{"compound": "orthorhombic Cs2SnBrI3", "space_group": "Immm", "system": "(100) surface plane, 14.4 Å thin film", "method": "r2SCAN meta-GGA", "remark": "doubtful: the k-mesh, or the interpolation on it, may be too coarse", "specific surface energy [J/m2]": 0.1}
{"compound": "cubic LaScGa2", "space_group": "Fm-3m", "system": "(110) surface plane, 7.5 Å thin film", "method": "DFT (PBEsol)", "specific surface energy [J/m2]": 1.1}
{"compound": "SrAgZn2In", "space_group": "Imm2", "system": "(100) surface, 8.6 Å film", "method": "DFT (PBEsol)", "specific surface energy [J/m2]": 0.8}
{"compound": "monoclinic AgAl", "space_group": "C2/m", "system": "(100) surface plane, 4.1 Å thin film", "method": "r2SCAN meta-GGA", "specific surface energy [J/m2]": 1.1}
{"compound": "LiMnF4", "space_group": "P21/c", "system": "(010) surface, 4.6 Å film", "method": "LDA+U", "remark": "doubtful: it includes the strain energy of another functional's geometry", "specific surface energy [J/m2]": 0.6}
{"compound": "orthorhombic NbPdSi", "space_group": "Pnma", "system": "(110) surface plane, 6.5 Å thin film", "method": "HISS", "remark": "doubtful: it includes the strain energy of another functional's geometry", "specific surface energy [J/m2]": 2.5}
{"compound": "tetragonal SrLa5In4", "space_group": "P4/mmm", "system": "(110) surface plane, 11.0 Å thin film", "method": "r2SCAN meta-GGA", "specific surface energy [J/m2]": 0.7}
{"compound": "monoclinic ordered Hg0.5Zn0.5S0.5Se0.5", "space_group": "Pm", "system": "(010) surface plane, 14.1 Å thin film", "method": "HSE06 hybrid DFT", "specific surface energy [J/m2]": 0.2}
{"compound": "rhombohedral SrPuO4", "space_group": "R-3m", "system": "(11-20) surface plane, 5.8 Å thin film", "method": "PBEsol+SOC", "remark": "doubtful: differences from other cells or methods may come from unequal k-meshes, smearings or other settings", "specific surface energy [J/m2]": 0.8}
{"compound": "tetragonal MnCo4Ni4", "space_group": "I4/mmm", "system": "(100) surface plane, 7.4 Å thin film", "method": "MEAM (force field)", "specific surface energy [J/m2]": 1.9}
{"compound": "Al3PAs2", "space_group": "C2", "system": "(100) surface, 17.8 Å film", "method": "DFT-LDA", "remark": "doubtful: it includes the strain energy of another functional's geometry", "specific surface energy [J/m2]": 1.0}
{"compound": "Y5GaAl4", "space_group": "P4/mmm", "system": "(110) surface, 7.5 Å film", "method": "MACE-MPA-0 (machine-learned potential)", "specific surface energy [J/m2]": 1.1}
{"compound": "orthorhombic CaNiIn4", "space_group": "Cmcm", "system": "(110) surface plane, 4.2 Å thin film", "method": "r2SCAN+rVV10", "specific surface energy [J/m2]": 1.0}
{"compound": "monoclinic BaTiO3", "space_group": "C2/m", "system": "(001) surface plane, 18.1 Å thin film", "method": "PBEsol+U", "remark": "doubtful: it includes the strain energy of another functional's geometry", "specific surface energy [J/m2]": 0.7}
{"compound": "tetragonal Ta4NbC4", "space_group": "I4/m", "system": "(001) surface plane, 4.4 Å thin film", "method": "HISS+SOC", "remark": "doubtful: it includes the strain energy of another functional's geometry", "specific surface energy [J/m2]": 2.3}
{"compound": "orthorhombic perovskite YInO3", "system": "(100) surface plane, 8.7 Å thin film", "method": "r2SCAN meta-GGA", "specific surface energy [J/m2]": 1.4}
{"compound": "tetragonal PuCu2Si2", "space_group": "I4/mmm", "system": "(100) surface plane, 7.9 Å thin film", "method": "PET-OMat-S (machine-learned potential)", "remark": "not the ground state", "specific surface energy [J/m2]": 1.5}
{"compound": "Nb5Se4", "space_group": "I4/m", "system": "(101) surface, 9.7 Å film", "method": "DFT (PBEsol)", "specific surface energy [J/m2]": 1.5}
{"compound": "Sc2InN3", "space_group": "C2/c", "system": "(010) surface, 9.6 Å film", "method": "GAM", "remark": "doubtful: it includes the strain energy of another functional's geometry", "specific surface energy [J/m2]": 1.7}
{"compound": "BaSc4Al5", "space_group": "P4/mmm", "system": "(110) surface, 9.8 Å film", "method": "HSE06 hybrid DFT", "remark": "doubtful: it includes the strain energy of another functional's geometry", "specific surface energy [J/m2]": 1.0}
{"compound": "rhombohedral LaNiSi2", "space_group": "R-3m", "system": "(11-20) surface plane, 3.9 Å thin film", "method": "AM05", "remark": "doubtful: it includes the strain energy of another functional's geometry", "specific surface energy [J/m2]": 1.6}
{"compound": "monoclinic In2Sn", "space_group": "C2/m", "system": "(001) surface plane, 13.0 Å thin film", "method": "DFT (PBEsol)", "specific surface energy [J/m2]": 0.5}
{"compound": "tetragonal TiNi8", "space_group": "I4/mmm", "system": "(100) surface plane, 3.7 Å thin film", "method": "r2SCAN meta-GGA", "specific surface energy [J/m2]": 2.6}
{"compound": "orthorhombic SrGaBi", "space_group": "Pnma", "system": "(010) surface plane, 9.7 Å thin film", "method": "r2SCAN meta-GGA", "specific surface energy [J/m2]": 0.6}